Simulation summary

* WB2 on GaN(000-1): r2SCAN with HSE06 band edges (remark: this method failed its lab check) electron barrier height -0.04 eV, hole barrier height 3.19 eV
* Tl (0001)/ζ-Fe2N-structured Mo₂C (110) stack: r2SCAN+rVV10 work of separation (WoS) 2.07 J/m², adhesion energy Wad (capped at twice the metal's surface energy) 0.94 J/m², contact angle 0 deg, metal–substrate distance 1.89 angstrom
* CdZnTe₂ (001)–Hf interface: r2SCAN with HSE06 band edges (remark: this method failed a lab check: a barrier's change between two contacts on one III–V crystal; this method failed a lab check: a barrier's change between two nitrides or other such compounds on Si or Ge) electron barrier height 0.57 eV, hole barrier height 0.91 eV
* amorphous Y₀.₆Ga₀.₄O₀.₉₁N₀.₃₉ on a 4H-SiC substrate: r2SCAN with hybrid band edges (remark: a learned potential made the glass) hole barrier height 0.851 eV
* KTa0.5Sb0.5O3/YGa0.75In0.25O3 on SrTiO3(001): a dielectric-dependent hybrid + spin-orbit coupling (remark: this method failed a lab check: barrier for electrons) conduction band step from the first layer to the second layer 0.571 eV
* diamond (111)–Bi interface: r2SCAN meta-GGA interfacial energy γ 3.81 J/m²
* tetragonal SnO (001)/orthorhombic Sr₂Ge (001) heterostructure: r2SCAN+rVV10 with HSE06 band edges valence band step from the substrate to the film -0.42 eV, conduction band step from the substrate to the film -0.96 eV
* interfacial Ga_Si in the abrupt model of SiO₂ on Si(110), 1.59×10¹⁴/cm²: HSE06 hybrid DFT (remark: energies inside the insulator are largely the cost of charging the slab; an idealized interface; this method failed its lab check) energy on the substitutional site in the interior of Si relative to the main interface site 0.07 eV, relative energy (Si site in the 3rd Si atomic layer vs. main interface site) 0.00 eV, energy change on moving the impurity from the main interface site to a substitutional site in the second atomic layer of Si 0.02 eV
* β-In0.25Ga1.75O3/β-Ga2O3 on β-Al0.75In0.25GaO3(010): a dielectric-dependent hybrid + spin-orbit coupling (remark: this method failed a lab check: barrier for holes) valence band step from the second layer to the first layer -0.021 eV
* hexagonal Hf (0001)/orthorhombic GdScO₃ (110) junction: r2SCAN+rVV10 (remark: this method failed a lab check: work of separation) work of interfacial separation 2.50 J/m²
* orthorhombic Ni₂Si (001)/cubic ZrO₂ (110) Schottky contact: r2SCAN+rVV10 with HSE06 band edges (remark: this method failed a lab check: a barrier's change between two metals on one substrate) electron barrier height 1.13 eV, hole barrier height 3.87 eV
* NiSi(100)/Si(111) interface with La substituted for Ni, 1.3×10¹⁴/cm²: r2SCAN meta-GGA (remark: another sort of site lies lower; an idealized interface; this method failed its lab check) electron barrier height 0.24 eV, valence-band Schottky barrier 0.53 eV